Computed values

crystal	space group	system	theory	result
trigonal ZrGeSi₂O₈	P3, trigonal	-	MACE-MPA-0 (machine-learned potential)	lowest optical phonon at the zone centre (negative if imaginary) -36.10 cm⁻¹
trigonal AuInSn₂ intermetallic	P3̄m1, trigonal	-	PET-OMAD-S (machine-learned potential)	formation energy -0.08 eV/atom
tetragonal ordered CdS₀.₅Se₀.₅	P4̄m2, tetragonal	-1.5% biaxial strain in the (001) plane	PET-OMat-S (machine-learned potential)	volume 27.7 Å³/atom
rhombohedral ordered Hg₀.₅Zn₀.₅Se	R3̄m, rhombohedral	-	PET-MAD-S 1.6 (machine-learned potential)	lowest optical phonon at the zone centre (negative if imaginary) -74.49 cm⁻¹